Calculations on a (112̄0)-oriented surface of Co₂Fe₃ (space group No. 166) with r2SCAN meta-GGA yield a workfunction of 4.91 eV.
With r2SCAN meta-GGA, we obtain for a (212)-oriented surface of alpha-niobium hemicarbide (space group No. 62) a workfunction of 3.64 eV.
Calculations on a (211)-oriented surface of In₄RhPr (space group No. 51) with r2SCAN+rVV10 yield a workfunction of 4.13 eV.
Calculations on the (201) surface of Sc3PtSi3 (space group Pnma) with r2SCAN meta-GGA yield a workfunction of 3.65 eV.
With r2SCAN meta-GGA, we obtain for the (31-1) surface of Sc5S7 (space group C2/m) a workfunction of 3.59 eV.
With r2SCAN meta-GGA, we obtain for a (111)-oriented surface of CoCaSi₂ (space group No. 11) (no spin) a workfunction of 3.80 eV.
Calculations on a (116)-oriented surface of Ag₂Pd₅Sb (space group No. 139) with r2SCAN meta-GGA yield a workfunction of 4.68 eV.
Calculations on the (010) surface of Gd2Co2Zn (space group Immm) with r2SCAN meta-GGA yield a workfunction of 3.54 eV.
Calculations on a (110)-oriented surface of Fe₄VTi₅ (space group No. 123) with r2SCAN meta-GGA yield a workfunction of 4.49 eV.
Calculations on the (105) surface of Ta2Sn (space group I4/mmm) with r2SCAN+rVV10 yield a workfunction of 4.48 eV.
Calculations on a (101)-oriented surface of NbScP (space group No. 62) with r2SCAN meta-GGA yield a workfunction of 3.52 eV.
With r2SCAN+rVV10, we obtain for a (101̄3)-oriented surface of La₃TeS₂ (space group No. 164) a workfunction of 2.73 eV.
Calculations on a (100)-oriented surface of ullmannite-type PdSbSe with r2SCAN meta-GGA yield a workfunction of 4.89 eV.
Calculations on the (110) surface of Pd7Au (space group Fm-3m) with r2SCAN meta-GGA yield a workfunction of 4.88 eV.
Calculations on the (112) surface of IrGa4Al (space group I4/mcm) with r2SCAN meta-GGA yield a workfunction of 4.31 eV.
Calculations on a (111)-oriented surface of zirconium monogermanide (space group No. 63) with r2SCAN meta-GGA yield a workfunction of 4.12 eV.
With r2SCAN meta-GGA, we obtain for the (102) surface of YCuAs2 (space group P4/nmm) a workfunction of 3.96 eV.
With r2SCAN meta-GGA, we obtain for a (0001)-oriented surface of κ-CoMo₄Zr₉ (no spin) a workfunction of 3.15 eV.
Calculations on the (40-3) surface of Tl2Cu2ZrTe4 (space group C2/m) with r2SCAN meta-GGA yield a workfunction of 4.45 eV.
Calculations on the (0001) surface of HgBi2 (space group P-3m1) with r2SCAN+rVV10 yield a workfunction of 4.03 eV.
With DFT (PBEsol), we obtain for a (100)-oriented surface of GaZn₂Ti₃ (space group No. 65) a workfunction of 4.11 eV.
Calculations on a (130)-oriented surface of ZnHf₃O (space group No. 63) with r2SCAN meta-GGA yield a workfunction of 3.94 eV.
Calculations on a (130)-oriented surface of Y₃CBi (space group No. 65) with r2SCAN+rVV10 yield a workfunction of 2.84 eV.
With r2SCAN+rVV10, we obtain for the (131) surface of Ca2Er3Te6 (space group C2/m) a workfunction of 3.25 eV.